F⁻ formation from gaseous SiH₃F by electron-induced ion-pair dissociation, leaving SiH₃⁺ by PBE0-D3(BJ)//ωB97X-D3(BJ) (remark: not checked against measurements) => thermochemical threshold at 0 K 11.18 eV
amorphous InGaZnO₄ (a-InGaZnO₄), H atom (neighbours Zn at 1.87 Å (which has 3 O), In at 1.87 Å (4 O); nearest O at 2.81 and 2.85 Å) at an O vacancy holding one H (charge +1; as H on metal; the missing O was bonded to 2 In and 2 Zn; nearest metals Zn at 1.9 Å, In at 2.0 Å, In at 2.4 Å, Zn at 2.5 Å and Zn at 3.8 Å) by LAK on r2SCAN geometries (remark: such values missed their lab check, which had only other elements; a learned potential made the glass) => NQCC C_Q for ²H 0.060 MHz, electric-field-gradient (EFG) asymmetry η 0.07
Si(001)-(2×1), bare except at the reaction site, reaction H* + H* → H2(g) (recombinative desorption) at the two atoms of one dimer (Si-H and C-H), surface supercell of 2.36 nm² by transition-state theory on HSE06-D3(BJ)//r2SCAN+rVV10 (remark: r2SCAN+rVV10 missed its lab check on barriers) => log10(k/s⁻¹) at 400 °C -6.7, log10(k/s⁻¹) at 600 °C -2.0, log10(k/s⁻¹) at 800 °C 0.9, log10(k/s⁻¹) at 1000 °C 3.0
the first intermediate in the aqueous cleavage of the Si-N bond of Si(OH)3-NHBH2 (a cluster model of SiBN) by HF2⁻, 3 further explicit waters, etchant at 1 mol/L, associative path; at this point: adduct by B3LYP-D4/C-PCM => distance between the central Si and the leaving N 1.766 angstrom, interatomic distance between Si and F in the new bond 1.755 angstrom, angle between the newly formed bond and the leaving-group bond 89 degrees
monoclinic (P21/c) Hf0.5Zr0.5O2 with Sc on 18.8% of the cation sites and compensating vacancies on 4.69% of the O sites, stress-free, one quasi-random Hf13Zr13Sc6O61 cell by r2SCAN+rVV10 => ρ 7.158 g/cm^3, effective infrared-active mode frequency 348 1/cm
clean GaP(110), reaction Al (adatom) + Ga (top layer) → Al (top layer) + Ga (adatom) (an adatom's exchange into the top layer), 1.25 nm² cell by r2SCAN+rVV10 => ΔZPE of reaction 0.00 eV
isolated neutral S–Cs diatomic system, different orbitals for different spins, lowest state found by scalar-relativistic r2SCAN => expectation value of the total spin-squared operator S² at r = 1.2 Å 0.75, expectation value of the total spin-squared operator S² at r = 1.3 Å 0.75, expectation value of the total spin-squared operator S² at r = 1.4 Å 0.75, expectation value of the total spin-squared operator S² at r = 1.5 Å 0.75, expectation value of the total spin-squared operator S² at r = 1.6 Å 0.75, expectation value of the total spin-squared operator S² at r = 1.8 Å 0.75
clean Ru(0001) surface, bis(ethylcyclopentadienyl)ruthenium adsorbed on a full inhibitor layer of trichloro(propyl)silane (bound by Si(nPr)Cl3 → SiC3H7Cl* + 2 Cl*; 1.3 per nm²), less one molecule per cell,, supercell area of 1.57 nm² by optB88-vdW//r2SCAN+rVV10 (remark: not checked against measurements) => molecular adsorption energy (negative if bound) -2.39 eV
Si-H cleavage by OH⁻(aq) in Si(OH)F₂-H, 3 added explicit waters, c(etchant) = 1 mol/L, along the associative path by ωB97M-V/SMD//B3LYP-D4 (remark: this method missed its lab check) => gas-phase electronic energy term in the Gibbs free energy barrier ΔG‡ at 25 °C 84.8 kJ mol⁻¹, continuum solvation contribution to the Gibbs energy of activation at 25 °C 12.6 kJ mol⁻¹, ZPE contribution to ΔG‡ at 25 °C -19.1 kJ mol⁻¹, finite-temperature enthalpy correction to the Gibbs free energy barrier (without ZPVE) at 25 °C 0.8 kJ mol⁻¹, contribution of the entropy of activation to ΔG‡ at 25 °C (−TΔS‡) -5.0 kJ mol⁻¹
sellaite (MgF₂), Si on the Mg site by HSE06 hybrid DFT (remark: the host's gap may be too narrow) => charge-state transition level (0/2+) referenced to the VBM 6.69 eV, charge-state transition level (0/2+) under the CBM 2.77 eV
SiOCH, modeled as methylated amorphous SiO₂ with 2.8 Si-CH₃ and 1.4 OH per nm², reaction Ru(cymene)(chd) → Ru(cymene)* + chd (Ru(cymene)(chd) = (1,3-cyclohexadiene)(p-cymene)ruthenium), supercell area of 1.45 nm² by r2SCAN+rVV10 (remark: one patch of a glass that a learned potential made; the slab may have a lower form) => lower limit on the imaginary-mode wavenumber at the TS 62 1/cm
6.25 cat.% La-doped tetragonal (P42/nmc) HfO₂ with charge-compensating vacancies on 1.56% of the oxygen sites and the dopants filling consecutive cation planes perpendicular to the c axis of the polar phase, supercell of Hf₃₀La₂O₆₃, σ_ij = 0 for all components by r2SCAN+rVV10 (remark: the tetragonal cell is distorted, and is tetragonal only on average) => mean net Bader charge of La 2.16 e, mean net Bader charge of Hf 2.73 e, mean net Bader charge of O -1.37 e
RuCp2 adsorbed on Si(110), with one H on each top Si atom, molecularly adsorbed at 0.80 per nm² by RPBE-D3//r2SCAN+rVV10 (remark: not checked against measurements) => adsorption energy, negative when adsorption is favourable -0.40 eV
p(2×1)-O/Mo(110) (0.5 ML, threefold hollow), surface O atom (bonded to 3 Mo, and to Hf of the adsorbate; 0.2 Å above the adsorbate-free surface's top heavy atom; one of 2 alike) beside reacted HfCp(NMe2)3 (split into C9H17HfN2 (on Mo and O) and C2H6N (on Mo)), surface coverage 0.89 nm⁻² by PBEsol ΔSCF on r2SCAN+rVV10 geometries (remark: its lab check passed, but had no case like this; other products may be lower) => oxygen 1s electron binding energy below the Fermi level after calibration against a single experimental peak 530.99 eV
pristine α-Al₂O₃(0001), surface Al atom (bonded to 3 O, and to N of the adsorbate; 0.3 Å above the adsorbate-free surface's top heavy atom) beside reacted SiH3(NEt2) (split into C4H12NSi (on Al and O) and H (on Al)), surface coverage 0.73 nm⁻² by r2SCAN on r2SCAN+rVV10 geometries (remark: other products may be lower) => Bader effective charge of aluminum in the ground state 2.46 e, Q_Bader of Al (final state, incl. core-hole charge) 2.93 e
gaseous AsMe2Ph, name: dimethyl(phenyl)arsine by ωB97X-D3(BJ) => shortest centre–ligand As–C bond distance 1.952 angstrom, longest As–C distance from the central atom to a ligand 1.957 angstrom, C-As-C bond angle (min.) 97 degrees, largest angle subtended at As by two C atoms 99 degrees
amorphous Ga2O3, O atom (bonded to 3 Ga; 3.97 Å from the defect) at interstitial H (charge +1; as a hydroxyl; nearest metals Ga at 2.5 Å, Ga at 2.6 Å, Ga at 2.6 Å, Ga at 3.2 Å and Ga at 3.3 Å) by HSE06 on r2SCAN geometries (remark: such values missed their lab check; a learned potential made the glass) => ¹⁷O QCC (C_Q) 6.18 MHz
amorphous In-Ga-O with In:Ga = 1:5, Ga atom (with a share of the trapped electrons; neighbours O at 1.91, 1.94, 2.05 and 2.14 Å; nearest metal In at 2.64 Å; 1.76 Å from the defect) at an O vacancy (charge 0; the missing O was bonded to 1 In and 2 Ga; nearest metals In at 1.5 Å, Ga at 1.8 Å, Ga at 2.5 Å, Ga at 3.4 Å and Ga at 3.7 Å) by HSE06 on r2SCAN geometries (remark: such values missed their lab check; a learned potential made the glass) => ⁷¹Ga NMR quadrupolar coupling parameter C_Q 24.0 MHz, electric-field-gradient (EFG) asymmetry η 0.44
amorphous In-Ga-O with In:Ga = 1:2, O atom (bonded to 1 In and 2 Ga; 3.37 Å from the defect) at an O vacancy (charge 0; the missing O was bonded to 2 In and 1 Ga; nearest metals Ga at 1.6 Å, In at 1.9 Å, In at 2.4 Å, Ga at 3.0 Å and Ga at 3.4 Å) by r2SCAN meta-GGA (remark: not checked against measurements; a learned potential made the glass; with the core hole its sign may differ) => ΔE_B(O 1s, initial state) with respect to the pristine-film O average -0.01 eV, O 1s binding energy shift without final-state effects, relative to the same atom in the absence of the defect 0.08 eV
bare Cu(111) versus amorphous SiO2 with 4.1 OH per nm², initial uptake of tetrakis(dimethylamido)hafnium after the inhibitor 2,2,6,6-tetramethyl-3,5-heptanedione (enol) (100 Pa; a layer with a one-molecule gap in each cell wherever it stays), precursor at 10 Pa by transition-state theory on r2SCAN+rVV10 (no better than guessing on published processes) (remark: this method missed its lab check on sticking probabilities; first steps on ideal surfaces, not a film's selectivity; one patch of a glass that a learned potential made; the limits are for a further step that takes 1 s or no time; the slab has a lower form; this approach missed its lab check on selectivity; uptake on Cu(111) may be too high; uptake on SiO2 is rough) => lower limit of log10 of the uptake-rate ratio Cu(111)/SiO₂ at 350 °C -2.1, orders of magnitude by which uptake on Cu(111) is faster than on SiO₂ at 350 °C, upper limit -0.4
amorphous In2O3, O atom (bonded to 4 In at 2.13 to 2.22 Å), defect-free, quenched sample 2 by LAK on r2SCAN geometries (remark: such values missed their lab check; a learned potential made the glass) => ¹⁷O QCC (C_Q) 1.06 MHz
CF₂ on GaN(0001) with the top Ga atoms 75% OH- and 25% H₂O-covered, molecularly adsorbed at 0.95 per nm² by r2SCAN+rVV10 (remark: the slab has an unscreened polarization field; the surface is metastable, as it has a lower form; at best metastable, as a reacted form is lower in r2SCAN+rVV10) => surface preparation energy (distortion to the adsorption geometry) 0.87 eV, deformation energy of the adsorbate 0.33 eV, ΔE_int of the deformed adsorbate and slab -1.92 eV, ΔE_c,nl on adsorption (nonlocal dispersion term) -0.20 eV, ZPE change on adsorption 0.07 eV, highest harmonic wavenumber of the adsorbate 1056 1/cm
gas-phase ligand exchange Ni(CH2CHCH2)Cp + AlCl3 → NiCpCl + Al(CH2CHCH2)Cl2 by ωB97X-D3(BJ) => reaction entropy change ΔS at 298 K and a pressure of 1 bar 37.0 J/(mol K), zero-point vibrational energy contribution to the heat of reaction -3.8 kJ mol⁻¹
amorphous In-Zn-O with In:Zn = 1:1, Zn atom (bonded to 4 O at 1.95 to 2.00 Å), quenched structure 3, no defects by LAK on r2SCAN geometries (remark: such values missed their lab check; a learned potential made the glass) => C_Q(⁶⁷Zn) 10.0 MHz
splitting of surface-bound Ta(HBr)(NH)Br into surface-bound Ta(NH)Br and HBr on the nitrogen-terminated (101̄1) face of the epsilon phase of TaN by RPBE//rev-vdW-DF2 (remark: the saddle is mainly another motion than the bond's breaking; further bonds break past the saddle) => E_TS − E_IS, with the adsorbed reactant as initial state 0.58 eV
monoclinic ZrO₂ in P2₁/c, vacancy–vacancy defect pair (V_O–V_Zr), charge -1, spin 1/2, on the O site with 3 Zr at a mean 2.09 Å, about C1 symmetry, nucleus: Zr with 7 O at 2.05 to 2.27 Å, 4.63 Å from the atom with the most spin by HSE06 hybrid DFT (remark: this charge is never the stable one) => ⁹¹Zr quadrupole coupling constant C_Q -24.2 MHz, EFG asymmetry (V_xx − V_yy)/V_zz 0.24, Voronoi atomic spin population ρ 0.002 electrons, d-orbital spin population in the atom's PAW sphere 0.001 electrons
gallium-doped wurtzite Al₀.₇₅Sc₀.₂₅N (16.7% of cation sites), (0001) film, in-plane biaxial strain -1%, a single quasi-random Al₂₈Sc₁₂Ga₈N₄₈ configuration by HSE06 on r2SCAN+rVV10 geometries (remark: this method missed its lab check) => theoretical band gap (counting any defect levels) 4.90 eV
proton forming a bond with one O atom in the 180° (213̄0) domain wall of wurtzite-structured ZnO, IDB* model, kink interval 2½ cells, step mechanism: kink motion, charge: +1, wall area per defect: 89 Å² by LDA on r2SCAN+rVV10 geometries (remark: not checked against measurements) => E_b of the pristine domain wall (same wall area) 0.524 eV
2H-MoS2 (P63/mmc) with N on 6.25% of the S sites (2.3×10²¹ cm⁻³), bulk layered crystal, periodic array of neutral dopants, at the undoped r2SCAN+rVV10 lattice, no spin-orbit coupling by r2SCAN on r2SCAN+rVV10 geometries (remark: not checked against measurements; its carriers are neither clearly free nor bound) => energy of the conduction valley at K relative to the band edge (undoped host) 0.065 eV, change on doping in the energy of the conduction valley at K relative to the band edge -0.266 eV
lanthanum-doped wurtzite GaN (33.3% of cation sites), (0001) film, in-plane biaxial strain +1%, a single quasi-random Ga₃₂La₁₆N₄₈ configuration by HSE06 on r2SCAN+rVV10 geometries (remark: this method missed its lab check) => theoretical band gap (counting any defect levels) 2.26 eV
NH₂NH on Ir(111) with 13.6 preadsorbed F atoms per nm², A = 1.03 nm² by rev-vdW-DF2 => adsorbate net charge from Bader charge analysis 0.76 e, ΔΦ_ads -1.65 eV, highest harmonic vibrational frequency of the adsorbate 3406 1/cm
aqueous cleavage of the Si-Si bond of SiH(OH)-SiH2 in the ring SiH(OH)(SiH2)4 (a cluster model of amorphous silicon) by water, +3 explicit H2O, pure H2O, direct, no adduct by r2SCAN-D4/SMD//B3LYP-D4 (remark: this method missed its lab check) => Gibbs free energy of the reactant complex relative to the separated reactants at 25 °C 10.0 kJ mol⁻¹, first-step activation free energy measured from the separated reactants (Si–O formation with Si–Si scission and H transfer, 25 °C) 83.2 kJ mol⁻¹, ΔG of the intermediate vs. separated reactants (bond broken, new group bound to the center, 25 °C) 53.9 kJ mol⁻¹, Gibbs energy ΔG at 25 °C of transition state 2 (2 hydrogen transfers) referenced to infinitely separated reactants 49.1 kJ mol⁻¹, G(product complex) − G(separated reactants) at 25 °C -84.3 kJ mol⁻¹